[r2SCAN] In2V2O7 (No. 227), element: Li: mean binding energy of Li in the voids = 1.34 eV, mean voltage on filling with Li = 1.34 V, swelling on filling with Li = 39.1 %, Li atoms taken up per formula unit = 4, energy above rivals once filled with Li = 289 meV per atom